Simulation summary

crystal & space group & system & theory & remark & result & experiment \\
\hline
rhombohedral Hf$_2$CN & R3m, No. 160 & - & DFT-r2SCAN & - & density of states within about 0.2 eV of the Fermi level 0.301 states/eV per atom; mean Fermi velocity 5.570 10⁵ m/s; Drude plasma energy (mean over directions) 4.264 eV; Drude plasma energy (in the basal plane) 4.154 eV; Drude plasma energy (along c) 4.476 eV; resistivity times mean free path, ρλ (mean over directions) 16.40 10⁻¹⁶ Ω m² & - \\
tetragonal PtAl$_2$ & I4/mmm, No. 139 & - & DFT-r2SCAN & - & density 9.212 g/cm³; mean distance to the nearest neighbour 2.584 Å; lattice constant a 3.381 Å; lattice constant c 7.855 Å; mean distance from the Pt site to its 12 nearest neighbours 2.812 Å & PtAl2 (Fm-3m): density 7.963 g/cm³ (X-ray) \\
NaInSe2 & R-3m & +2.4% biaxial strain in the (0001) plane & DFT-PBEsol & - & shear modulus (Hill average) 22.50 GPa; Young's modulus (Hill average) 55.95 GPa; elastic constant C11 74.81 GPa; elastic constant C12 25.98 GPa; elastic constant C13 19.81 GPa & - \\
tetragonal In & I4/mmm, No. 139 & at 1 GPa & DFT-PBEsol & doubtful: the k-mesh, or the interpolation on it, may be too coarse & lattice constant a 3.356 Å; lattice constant c 4.452 Å; mean distance to the nearest neighbour 3.253 Å; shortest distance from In to its first shell of neighbours 3.253 Å; longest distance from In to its first shell of neighbours 3.356 Å & In (A6, I4/mmm) at ambient pressure: a = 3.25, c = 4.95 Å (body-centred tetragonal cell) \\
cubic Na$_3$KF$_4$ & Pm$\bar{3}$m, No. 221 & - & DFT-r2SCAN & doubtful: it includes the strain energy of another functional's geometry & energy of mixing from NaF and KF in the Fm-3m structure 79.95 meV/atom & - \\
cubic Ga$_4$SbAs$_3$ & P$\bar{4}$3m, No. 215 & - & vdW-DF2 & - & volume 28.3 Å³/atom & - \\
rock-salt SrTe & Fm$\bar{3}$m, No. 225 & - & DFT-PBEsol & - & shear modulus (Hill average) 21.93 GPa; Young's modulus (Hill average) 54.62 GPa; elastic constant C11 86.63 GPa; elastic constant C12 10.35 GPa; elastic constant C44 14.87 GPa & - \\
tetragonal Al$_2$TaTi & P4/mmm, No. 123 & - & DFT-PBE & - & lowest optical phonon at the zone centre (negative if imaginary) 129.5 cm⁻¹ & - \\
cubic NiYSb & F$\bar{4}$3m, No. 216 & biaxial ε$_∥$ = +1.2%, (001) plane & DFT-PBEsol & without LO-TO splitting & top optical phonon 202 cm-1 & - \\
hcp Zn & - & - & revPBE+D3(BJ) & - & density of states within about 0.2 eV of the Fermi level 0.194 states/eV per atom; Drude plasma energy (mean over directions) 9.243 eV; Drude plasma energy (in the basal plane) 8.568 eV; Drude plasma energy (along c) 10.46 eV; resistivity times mean free path, ρλ (mean over directions) 9.108 10⁻¹⁶ Ω m²; resistivity times mean free path, ρλ (in the basal plane) 10.15 10⁻¹⁶ Ω m² & plasma energy 10.01 eV, plasma energy 10 eV \\
orthorhombic SbGaNAs & Pmm2, No. 25 & - & AM05 & - & density of states within about 0.2 eV of the Fermi level 0.234 states/eV per atom; mean Fermi velocity 5.893 10⁵ m/s; Drude plasma energy (mean over directions) 3.598 eV; resistivity times mean free path, ρλ (mean over directions) 25.33 10⁻¹⁶ Ω m² & - \\
trigonal Mg$_2$BaSb$_2$ & P$\bar{3}$m1, No. 164 & at 1.5 GPa & DFT-PBEsol & - & change in volume -3.454 % & - \\